Crystal	Symmetry	System	Theory	Result
Fe5B3	I4/mcm	-	r²SCAN	rms displacement along one axis at 298 K (Fe) 0.057 Å; rms displacement along one axis at 298 K (B) 0.068 Å
Ag1 Al1 Cd2 Se4	I-42m, tetragonal	hole-type charge carriers	HSE06 with spin–orbit coupling	highest power factor over relaxation time (300 K) 16 ×10¹⁰ W/(m K² s); highest power factor over relaxation time (600 K) 35 ×10¹⁰ W/(m K² s); highest power factor over relaxation time (900 K) 47 ×10¹⁰ W/(m K² s)